Within SevenNet-0 (machine-learned potential), Ag1 Fe2 Pd3 (No. 123) is found to have an average volume per atom of 15 Å^3/atom.
Within DFT-PBEsol, MgZrF6 (Fm-3m) is found to have a min. optical phonon freq. at Γ (imag. as negative) of 23.81 1/cm.